First-principles data

At the GGA-PBEsol level, Nb<sub>2</sub>Mo<sub>2</sub>AgCu<sub>3</sub> (P4mm, #99) ((001) biaxial strain, ε = -0.8%) shows a theoretical band gap of 0.00 eV. According to HSE, AlB<sub>3</sub>As<sub>4</sub> (R3m, #160) (under uniaxial strain of +1% in the [1-100] direction) has a theoretical band gap of 0.68 eV. According to rev-vdW-DF2, VPtS<sub>3</sub>Se (P3m1, #156) (AFM, alternating (0001) planes) has a theoretical band gap of 0.00 eV. At the HSE06+D3(BJ) level, C4H5F2NO2 (P21/c) shows a theoretical band gap of 7.27 eV.